| crystal | system | functional | remark | Bader charge of the reacting Ru atom at the transition state [e] | Bader charge of the reacting Hf atom at the transition state [e] | Bader charge of the reacting N atom at the transition state [e] |
|---|---|---|---|---|---|---|
| bare Ru(0001) | reaction Hf(NEtMe)4 → Hf(NEtMe)3* + NEtMe* (Hf(NEtMe)4 = tetrakis(ethylmethylamido)hafnium) at a full inhibitor layer of bis(dimethylamino)dimethylsilane (bound by SiMe2(NMe2)2 → SiC6H17N2* + ½ H2; 1.9 per nm²), 1.57 nm² cell | r2SCAN+rVV10 | an unconfirmed saddle; the inhibitors move aside, over an unknown barrier | 0.12 | 2.34 | -1.10 |